At the r2SCAN+rVV10 level, KTlBeBr4 [P21/m] shows an electron band mass of 1.90 m_e.